compound; system; theory; remark; result
m-hafnium oxide; Ca–Si defect pair (Ca_Hf–Si_Hf), charge state -2; DFT (r2SCAN); -; "Bader charge of O (one atom 3.0 Å from the defect's centre, the higher in value of 2 sorts there) -1.35 e; Bader charge of O (one atom 3.1 Å from the defect's centre) -1.30 e; Bader charge of O (one atom 3.4 Å from the defect's centre) -1.35 e; Bader charge of O (one atom 3.7 Å from the defect's centre) -1.30 e; Bader charge of Hf (one atom 3.8 Å from the defect's centre) 2.61 e; Bader charge of O (mean over 2 atoms 3.8 Å from the defect's centre) -1.33 e"
α-cristobalite SiO2(101) slab with single (Q3) silanols at a coverage of 4.9 nm⁻²; "surface O atom (bonded to Si, and to Ru of the adsorbate; accepting an H bond from O; 0.5 Å below the adsorbate-free surface's top heavy atom) beside the adsorbed product of the step O-Ru(C5H5)* + O3 → O-Ru(C5H5O3)* (earlier: RuCp2 binds at O-H and loses Cp as CpH), surface concentration Γ = 0.61 nm⁻²"; r²SCAN on r²SCAN+rVV10 geometries; the product may have lower forms; "Bader charge of O (ground state) -1.43 e; Bader charge of O (with the core hole, counting its charge) -0.84 e"
OH-terminated amorphous Al2O3 (7.2 OH nm⁻²); "surface O atom (bonded to 3 Al; accepting an H bond from O; 2.9 Å below the adsorbate-free surface's top heavy atom) beside the adsorbed product of the step O-H* + Si2Cl6 → O-Si(SiCl3)Cl2* + HCl (SiCl3 = trichlorosilyl), surface concentration Γ = 0.90 nm⁻²"; r²SCAN on r²SCAN+rVV10 geometries; "one small patch, and a learned potential made the glass; the surface is metastable, as it has a lower form; the product may have lower forms"; "Bader charge of O (ground state) -1.63 e; Bader charge of O (with the core hole, counting its charge) -0.93 e"
bare monoclinic ZrO2(-111); "surface O atom (bonded to 3 Zr, and to Sn of the adsorbate; 0.4 Å below the adsorbate-free surface's top heavy atom) beside intact adsorbed Sn(NMe2)4, coverage 0.75 per nm²"; r²SCAN on r²SCAN+rVV10 geometries; -; "Bader charge of O (ground state) -1.37 e; Bader charge of O (with the core hole, counting its charge) -0.85 e"